sodium hydride (NaH) (space group Fm-3m, cubic), +2% biaxial strain in the (001) plane
functional: LDA
frequency of the lowest Γ-point optical mode (negative values denote imaginary frequencies): 489.9 cm-1
average high-frequency dielectric constant: 3.337